We ran PBE on Ba2CuSe3 (P-6, #174) and found that its DOS within ~0.2 eV of E_F is 0.762 states/eV per atom, its spin polarisation near the Fermi level is -21.99 % and its max. atomic spin moment m_s is 0.262 Bohr magnetons.

When monoclinic caustic soda (+2% biaxial strain parallel to (001)) is calculated with PBEsol, the strain-induced change in total energy is 2.162 meV per atom and the half-trace of the in-plane stress tensor (compression negative) is 1.898 GPa.

When lithium nickel dioxide (LiNiO2) (P4/mmm, #123) is calculated with LAK, the volume is 7.9 Å^3/atom.

When CdHg4S5 (R3m) is calculated with PBEsol, the volume is 25.4 Å^3/atom.

We ran PBE on GeBiGaSe4 (I-4m2, #119) and found that its calculated band-gap energy is 0.00 eV.

We ran rSCAN on an isolated sheet of SnGeBi4Te8 and found that its ionisation energy is 5.06 eV.

When GaBAl2N4 (P3m1, #156) is calculated with LDA, the electron band mass is 0.42 m0.

When RuNiAl2 (P4/mmm) is calculated with LDA (remark: without LO-TO splitting), the highest Γ-point phonon frequency is 395 cm-1.

We ran PBE on plumbous chloride (PbCl2) (P42/mnm, #136) (constrained to the CaCl2 lattice) and found that its electron band mass is 0.56 m0.

When HgZnSSe (P3m1, #156) (-4.5% biaxial strain parallel to (0001)) is calculated with PBE, the ε_⊥ (normal to the (0001) plane) is 3.318 %.

When Ba2Hf2N3H3 (P-4m2, #115) is calculated with PET-MAD-S 1.6 (machine-learned potential), the wavenumber of the lowest-lying optical phonon at the Brillouin zone centre (negative if imaginary) is 81.15 cm-1.

We ran rSCAN on CdMnS2 (Cm) and found that its max. atomic spin moment m_s is 4.252 Bohr magnetons.